Simulation summary

At the r²SCAN level, SnLiNaO3 [C2] (remark: doubtful: the cell and its end members may not have kept one structure) shows a mixing energy relative to Na2SnO3 and Li2SnO3 in the C2/c structure of 42.22 meV/atom.